Computed values

formula & symmetry & system & method & remark & substitutional energy [eV] \\
\hline
La2Pd4InSi3 & P-4m2 & platinum incorporated on the palladium sublattice (site 3 of 3), 1 in 16 & OFR2 & doubtful: it includes the strain energy of another functional's geometry & -0.55 \\
MgZnSnO4 & Cm & fluorine incorporated on the oxygen sublattice (site 5 of 6), 1 in 16 & r2SCAN & - & 0.14 \\